Crystal  Space group  System  Theory  Remark  Result  experimental value
Cu4Al  I4/m  (100) surface, 8.6 Å film  PET-OMat-S (machine-learned potential)  -  surface energy σ 1.70 J/m²  -
Au4In4Bi3Sb  Cm, #8  v_Au^{×} center (next to 4 Bi, 3 In and 1 Sb), 36-atom simulation cell  DFT (PBEsol)  -  mean radial displacement of the defect's first coordination shell (positive outward) -0.140 angstrom; displacement d_max of the most displaced host atom 0.234 angstrom  -
Zr3S  P1, #1  v_Zr^{×} center (13-fold site), S-rich case, periodic cell with 32 atoms  r2SCAN meta-GGA  -  formation energy E_f 0.57 eV  -
Ti2CrCo  P4/mmm  (110) surface, 8.4 Å film  DFT (PBEsol)  -  surface energy σ 2.53 J/m²  -
Sc4AsSe4  I4/m, #87  (110) face, 12.0 Å thick film  vdW-DF-cx  -  work function φ 3.73 eV  -
W3MoC4  P-6m2  neutral C vacancy (next to 3 Mo and 3 W), 32-atom cell  revTPSS  -  electronic density of states near the Fermi level (within about 0.4 eV) 0.250 states/eV per atom  -
ZnIn2Se4  -  Ga substituting for Zn in a sheet, 1 in 4  r2SCAN+D3(BJ)  doubtful: it includes the strain energy of another functional's geometry  energy of substitution -0.35 eV  -
Y4Ru3Rh  P4/mmm, #123  Co_Ru center (site 2 of 3), 1-in-12 replacement  r2SCAN meta-GGA  -  electronic density of states near the Fermi level (within about 0.4 eV) 0.623 states/eV per atom  -
NiCuZnAl  P4mm  (110) surface, 4.1 Å film  r2SCAN meta-GGA  -  surface energy σ 1.54 J/m²  -
L10 VRh  -  Nb_Rh center, 1-in-16 replacement  HSE06 hybrid DFT  -  electronic density of states near the Fermi level (within about 0.4 eV) 0.540 states/eV per atom  -
Ag2Cu7  C2/m  (100) surface, 15.6 Å film  r2SCAN meta-GGA  -  work function φ 4.37 eV  -
HfMoN2  Pnma  -  DFT (PBEsol)  -  average volume per atom 10.6 Å3/atom  -
FeVO4 (iron vanadate)  Imma, #74  Cl_O center (next to 1 V), 1-in-16 replacement  DFT (PBEsol)  doubtful  cell spin magnetic moment 0.498 μB; highest spin moment of any atom 3.573 μB  -
zinc-blende aluminum arsenide  F-43m, #216  -  revPBE0  -  computed widest DOS gap near the Fermi level EF 2.955 eV; computed energy gap between occupied and unoccupied states 2.955 eV  band gap = 2.16 eV (approximate)
RbKCaH4  I4mm  (100) surface, 6.6 Å film  DFT-LDA  -  computed smallest direct gap 2.899 eV  -
SrRh6As4  P-6m2, #187  Si_As center (9-fold site), 1-in-12 replacement  HSE06 hybrid DFT  -  energy of substitution -1.17 eV  -
Mg2GaPN4  Pmn21, #31  Ge_Ga center, 1-in-4 replacement  HSE06 hybrid DFT  -  computed widest DOS gap near the Fermi level EF 1.818 eV; computed energy gap between occupied and unoccupied states 0.938 eV; cell spin magnetic moment 1 μB; highest spin moment of any atom 0.157 μB  -
Pb3SnSe3Te  P4mm, #99  (110) face, 15.7 Å thick film  SOGGA  -  computed band-gap energy 0.24 eV  -
Ca2MgCo2  C2/m, #12  -  HISS  -  total magnetic moment per atom 0.70 Bohr magnetons per atom  -
Au4Ag3Al  P4/mmm, #123  (110) face, 6.3 Å thick film  optB88-vdW  doubtful: it includes the strain energy of another functional's geometry  surface energy σ 1.03 J/m²  -
NiAu2Sb6  P-31m, #162  Xe_i^{×} center, 27-atom simulation cell  r2SCAN meta-GGA  -  displacement d_max of the most displaced host atom 0.370 angstrom  -
BeCd3Te4  I-42m  Ga substituting for Cd (site 1 of 2), 1 in 15  HSE06 hybrid DFT  -  computed widest DOS gap near the Fermi level EF 1.136 eV; cell spin magnetic moment 1 μB; highest spin moment of any atom 0.202 μB  -
Ba2LuBiO6  R-3, #148  Zr_Bi center, 1-in-4 replacement  DFT (PBEsol)  -  cell spin magnetic moment 0.999 μB; highest spin moment of any atom 0.105 μB  -
Ti6CO2  Pnnm  -  MACE-MPA-0 (machine-learned potential)  -  average volume per atom 12.4 Å3/atom  -